DFT results

pyroxene CaGe2O6Zn
functional: DFT-HSE06
computed least direct gap: 4.65 eV
computed band gap with spin-orbit coupling: 4.50 eV

O4Rb4Ru [I4/m]
functional: DFT-HSE06
computed least direct gap: 2.20 eV

H6SSi2 [Pbcn]
functional: r2SCAN+rVV10
computed least direct gap: 4.90 eV

BaAg2SiTe3Se [P1]
functional: DFT-HSE06
computed least direct gap: 0.52 eV
computed band gap with spin-orbit coupling: 0.55 eV
computed least direct gap with spin-orbit coupling: 0.55 eV

Ag2FeI4 [I-42m]
functional: r2SCAN+U+rVV10
computed least direct gap: 2.14 eV
computed band gap with spin-orbit coupling: 1.94 eV

Br6PuRbSn [P1]
functional: DFT-HSE06
computed least direct gap: 3.25 eV

Na2CdUCl8 [P2/m]
functional: DFT-HSE06
computed least direct gap: 3.27 eV

HoLa2S6Tl3 [C2/m]
functional: DFT-HSE06
remark: 4f levels left out
computed least direct gap: 2.68 eV
computed band gap with spin-orbit coupling: 2.26 eV
computed least direct gap with spin-orbit coupling: 2.63 eV